Calculated properties

| Formula | Symmetry | System | Method | Remark | Result |
|---|---|---|---|---|---|
| cyclo[CH2CH2CH2CH2CH2] adsorbed on the mixed Al/Cu termination of η2-CuAl(001), axes labelled b < c < a | - | - | rev-vdW-DF2 | - | d_max(C-C) within the adsorbate 1.55 angstrom |
| amorphous SiO2 with 4.1 F per nm² | - | Hf atom (bonded to 4 O, and to O of the surface) of intact adsorbed Hf(OMe)4, coverage 0.69 per nm² | r2SCAN+rVV10 | one small patch, and a learned potential made the glass; the surface is metastable, as it has a lower form; at best metastable, as a reacted form is lower | d_min(Hf–O) 1.89 angstrom; length of the longest hafnium–oxygen bond 2.21 angstrom; hafnium–oxygen bond distance to the surface 2.17 angstrom; height relative to the topmost heavy atom of the surface before adsorption 1.5 angstrom |
| a single Pt adatom on bare Ge(100), with buckled dimers (p(2×2)) | - | including any reaction with the surface | rev-vdW-DF2 | the same calculation in r2SCAN+rVV10 missed its lab check; it reacts with the surface, and a lower structure may well be missing; the program warned about an electronic state | E_b = E_slab + E_atom − E_slab+atom 5.89 eV |
| gaseous SiH2I | - | name: iodosilyl radical | binary-encounter-Bethe (BEB) theory on G0W0 levels//ωB97X-D3(BJ) | not checked against measurements | electron-impact ionization rate constant (Maxwellian EEDF, T_e = 2 eV) 5.5e-16 m³/s; electron-impact ionization rate constant (Maxwellian EEDF, T_e = 3 eV) 3.9e-15 m³/s; electron-impact ionization rate constant (Maxwellian EEDF, T_e = 5 eV) 2.1e-14 m³/s; electron-impact ionization rate constant (Maxwellian EEDF, T_e = 10 eV) 9.1e-14 m³/s |
| metathesis reaction Zr(C2H5)F3 + Zn(C2H5)2 → Zr(C2H5)2F2 + Zn(C2H5)F in the gas phase | - | - | PBE0-D3(BJ)//ωB97X-D3(BJ) | not checked against measurements | 298 K reaction enthalpy 111.8 kJ/mol |
| Al(N(CH3)2)2(dmap) adsorbed on Al-terminated Ni2Al3(10-11) | - | dmap: 1-dimethylamino-2-propoxide | detailed balance with unit sticking on r2SCAN+rVV10//rev-vdW-DF2 | the same calculation in rev-vdW-DF2 missed its lab check on binding energies | base-10 logarithm of the desorption rate constant in s⁻¹ at 200 °C -12.5; base-10 logarithm of the desorption rate constant in s⁻¹ at 300 °C -6.8; base-10 logarithm of the desorption rate constant in s⁻¹ at 400 °C -2.8 |
| MoF5 adsorbed on Si-terminated Mo3Si(110) precovered with 14.8 H per nm² | - | 1.35 nm² cell | r2SCAN+rVV10//rev-vdW-DF2 | the same calculation in rev-vdW-DF2 missed its lab check on clean surfaces; the layer rearranges into a higher form than its reference, and a lower one may exist; it may split as it lands; an adsorbed state may be short-lived | change in adsorption energy relative to the clean surface (positive = weaker binding) -0.05 eV |
| zirconium carbide | Fm-3m | point defect Ag_Zr, rich limits from the elemental reference phases or the onset of spontaneous vacancy formation, neglecting secondary compound phases | PBEsol on r2SCAN geometries | not checked against measurements | heat of solution of bulk silver at the Zr-rich limit 6.40 eV; heat of solution of bulk silver at the C-rich limit 5.43 eV |